crystal & space group & system & theory & remark & result \\
\hline
In$_2$GaBNP$_3$ & No. 1 & - & r2SCAN & - & bulk elastic modulus 104 GPa \\
ScMnGe & P4/nmm & (001) surface, 13.4 Å film & optB86b-vdW & - & density of states N(E) averaged over approximately E$_F$ ± 0.2 eV 0.557 states/eV per atom; near-E$_F$ spin polarization -32.47 %; maximum local spin moment 2.026 Bohr magnetons \\
HfNbAg & No. 129 & (100) slab, film 6.8 angstroms in thickness & HSEsol & - & calculated band gap 0.00 eV \\
Ti$_7$NbN$_8$ & No. 166 & point defect Bi$_\text{Ti}$ (site 1 of 4), dopant: Bi, 14.3% & SOGGA & - & density of states N(E) averaged over approximately E$_F$ ± 0.4 eV 0.371 states/eV per atom \\
B2 RhAl & - & - & SOGGA & - & VRH Poisson's ratio 0.278; speed of sound (longitudinal, polycrystalline) 6.677 km/s; v$_t$ (polycrystal) 3.701 km/s; Debye temperature derived from elastic moduli 521.5 K \\
Mg$_4$Sc$_3$Ag & No. 123 & point defect Cd$_\text{Sc}$ (14-fold site), site fraction 1/12 & AM05 & doubtful: it includes the strain energy of another functional's geometry & substitution energy E$_{sub}$ -0.22 eV \\
ordered Ga$_{0.6}$Al$_{0.4}$As & No. 119 & (100) slab, film 8.0 angstroms in thickness & HSE06 & - & E$_{vac}$ − E$_{VBM}$ 5.59 eV \\
Mg2YBiO6 & R3 & Sn substituting for Bi, 1 in 4 & PBEsol & - & net spin magnetization integrated over the cell 1 Bohr magnetons; maximum local spin moment 0.142 Bohr magnetons \\
LaAgO & No. 129 & point defect Au$_\text{Ag}$, site fraction 1/8 & HSE06 & doubtful: it includes the strain energy of another functional's geometry & substitution energy E$_{sub}$ -0.70 eV \\
Al6Te7Se & Pm & - & r2SCAN+D3(BJ) & - & density of states N(E) averaged over approximately E$_F$ ± 0.4 eV 0.193 states/eV per atom \\
MgO & Fm-3m & Re substituting for Mg, 1 in 27 & r2SCAN+D3(BJ)-ATM & - & net spin magnetization integrated over the cell 1 Bohr magnetons; maximum local spin moment 0.610 Bohr magnetons \\
YTlSSe & No. 186 & point defect Te$_\text{Se}$, site fraction 1/8 & r2SCAN+rVV10 & doubtful: it includes the strain energy of another functional's geometry & substitution energy E$_{sub}$ 0.88 eV \\
Sn$_3$Pt$_2$S$_8$Se$_2$ & No. 156 & point defect Sb$_\text{S}$ (site 5 of 8), site fraction 1/24 & HSE06+D3(BJ) & doubtful: it includes the strain energy of another functional's geometry & substitution energy E$_{sub}$ 1.00 eV \\
ordered Ba$_{0.5}$Sr$_{0.5}$GaAl & No. 99 & point defect Ge$_\text{Ga}$ (site 1 of 2), site fraction 1/8 & PBEsol & - & density of states N(E) averaged over approximately E$_F$ ± 0.4 eV 0.398 states/eV per atom \\
Zr$_4$SnC$_2$Sb & No. 187 & (11$\bar{2}$0) slab, film 8.4 angstroms in thickness & r2SCAN & - & E$_{surf}$ 1.77 J m-2 \\
LaPdSb$_2$ & No. 129 & (100) slab, film 4.5 angstroms in thickness & HISS+SOC & doubtful: it includes the strain energy of another functional's geometry & E$_{surf}$ 0.80 J m-2 \\
PbGeI4 & C2/m & - & rVV10 & - & calculated smallest direct gap 1.882 eV \\
NbCu$_2$ & No. 139 & (110) slab, film 9.6 angstroms in thickness & r2SCAN+SOC & - & electron work function 4.24 eV \\
Ta2NbIr & P42/mmc & neutral Ir vacancy, 32-atom cell, from the pure elements & r2SCAN & - & formation energy 6.00 eV \\
Pd$_4$AuSn & No. 12 & (100) slab, film 16.7 angstroms in thickness & r2SCAN+SOC & - & density of states N(E) averaged over approximately E$_F$ ± 0.2 eV 0.443 states/eV per atom \\
AuAgIn & No. 156 & point defect Vac$_\text{Au}^{0}$ (site 2 of 4), 48-atom supercell, referenced to the pure elements & PET-OMat-S (machine-learned potential) & - & formation energy 0.46 eV \\
MnFe$_3$Ni & No. 160 & (11$\bar{2}$0) slab, film 6.1 angstroms in thickness & r2SCAN & - & calculated band gap 0.00 eV \\
MgSnIn4S8 & R3m & - & HSE06 & - & density of states N(E) averaged over approximately E$_F$ ± 0.4 eV 0.123 states/eV per atom \\
Cs$_2$IrClBr$_5$ & No. 107 & (100) slab, film 3.7 angstroms in thickness & LDA & - & magnetization M 0.11 μB/atom \\
Zr$_2$PdAl$_3$ & No. 166 & point defect Ta$_\text{Zr}$, site fraction 1/8 & HSE06 & - & substitution energy E$_{sub}$ 0.75 eV \\
SiO2 & P6322 & Be substituting for Si, 1 in 12 & r2SCAN+rVV10 & - & net spin magnetization integrated over the cell 2 Bohr magnetons \\
Si$_3$C & No. 187 & point defect N$_\text{C}$, site fraction 1/8 & r2SCAN & - & a-axis lattice constant 3.442 angstrom; c 11.87 angstrom; average distance from the dopant site to its nearest neighbor 1.631 angstrom; change in average atomic volume 0.175 % \\
WRh3 & P63/mmc & Sr substituting for Rh, 1 in 18 & PBEsol & - & density of states N(E) averaged over approximately E$_F$ ± 0.4 eV 0.773 states/eV per atom \\
AsP$_5$ & No. 8 & - & r2SCAN+D4 & - & calculated band gap 0.39 eV \\
SrCaZn2As3 & P-1 & neutral Zn-on-Ca antisite, 28-atom cell, from the pure elements & PBEsol & - & formation energy 3.15 eV \\
HfMoO$_4$ & No. 141 & (110) slab, film 3.5 angstroms in thickness & r2SCAN & - & magnetization M 0.33 μB/atom \\
NbCo$_4$Au & No. 216 & point defect Au$_\text{Nb}^{0}$, 24-atom supercell, referenced to the pure elements & SevenNet-l3i5 (machine-learned potential) & - & formation energy 2.74 eV \\